Simulation summary

MgHgSi2As4 (I-4), Ar_i
functional: the study of a defect (r2SCAN, against HSE06's band edges)
defect formation energy for a midgap Fermi level, minimized over the allowed atomic chemical potentials: 3.69 eV
interstitial formation energy at mid-gap (elemental reference): 3.69 eV

m-GaTe, Zn_i
functional: the study of a defect (r2SCAN+rVV10, against HSE06's band edges)
defect formation energy for a midgap Fermi level, minimized over the allowed atomic chemical potentials: 2.00 eV
interstitial formation energy at mid-gap (elemental reference): 1.76 eV

Sb3AsS6 (Pmc21), Ta_Sb
functional: the study of a defect (r2SCAN+rVV10, against HSE06's band edges)
defect formation energy for a midgap Fermi level, minimized over the allowed atomic chemical potentials: 0.26 eV

magnesium beryllium tin phosphide MgBeSn2P4 (I-4), S_i
functional: the study of a defect (r2SCAN, against HSE06's band edges)
defect formation energy for a midgap Fermi level, minimized over the allowed atomic chemical potentials: 2.97 eV
interstitial formation energy at mid-gap (elemental reference): 0.94 eV

X2-Sc2SiO5, Na_i
functional: the study of a defect (r2SCAN, against HSE06's band edges, with one trapped carrier's self-interaction removed)
defect formation energy for a midgap Fermi level, minimized over the allowed atomic chemical potentials: 0.87 eV
interstitial formation energy at mid-gap (elemental reference): -0.21 eV

Cu2InAlTe4 (I-4), V on Cu's site
functional: the study of a defect (r2SCAN+rVV10, against HSE06's band edges)
defect formation energy for a midgap Fermi level, minimized over the allowed atomic chemical potentials: 1.61 eV

gallium tantalum oxide GaTaO4 (Pnc2), Pd_Ga
functional: the study of a defect (r2SCAN, against HSE06's band edges)
defect formation energy for a midgap Fermi level, minimized over the allowed atomic chemical potentials: 1.27 eV

LaY3O6 (Ia-3), interstitial Ag
functional: the study of a defect (r2SCAN, against HSE06's band edges, with one trapped carrier's self-interaction removed)
defect formation energy for a midgap Fermi level, minimized over the allowed atomic chemical potentials: 2.97 eV
formation energy of interstitial Ag at mid-gap, referenced to elemental Ag: 2.97 eV